First-principles data

According to r2SCAN+DMFT at 600 K with a fixed double counting, Sn3CoMn2 in Cmmm (double counting: fixed, kelvin: 600) has a relative DMFT spectral weight of the magnetic ions at the poorer gap edge (taken as 0 for no gap or a gap set by a wide band) of 0.00 %.
According to r2SCAN+DMFT at 600 K with a fixed double counting, Al2Fe21B6 in Fm-3m (double counting: fixed, kelvin: 600) has a relative DMFT spectral weight of the magnetic ions at the poorer gap edge (taken as 0 for no gap or a gap set by a wide band) of 0.00 %.
According to r2SCAN+DMFT at 600 K, kusachiite (copper bismuth oxide) (double counting: following, kelvin: 600) has a relative DMFT spectral weight of the magnetic ions at the poorer gap edge (taken as 0 for no gap or a gap set by a wide band) of 35 %.
According to r2SCAN+DMFT at 600 K with a fixed double counting, hcp nickel in P6_3/mmc (double counting: fixed, kelvin: 600) has a relative DMFT spectral weight of the magnetic ions at the poorer gap edge (taken as 0 for no gap or a gap set by a wide band) of 0.00 %.